{"compound": "BaHAt(100) slab", "space_group": "No. 129", "system": "film thickness 11.8 Å", "method": "r2SCAN+SOC", "remark": "doubtful: it includes the strain energy of another functional's geometry", "specific surface energy [J m⁻²]": 0.4}
{"compound": "NbTi5Si6", "space_group": "No. 71", "system": "Al-on-Si substitution (Al_Si) (site 1 of 3), 1-in-12 replacement", "method": "HSE06 hybrid DFT", "ΔE_sub [eV]": 0.2}
{"compound": "Cs2CaCd2O4", "space_group": "No. 12", "method": "LAK", "theoretical widest gap in the density of states around E_F [eV]": 1.900, "theoretical HOMO-LUMO gap [eV]": 1.900}
{"compound": "Sr2NiCuSb2", "space_group": "No. 187", "method": "DFT (PBEsol)", "remark": "doubtful", "density of states N(E) averaged over approximately E_F ± 0.4 eV [states/eV per atom]": 0.445}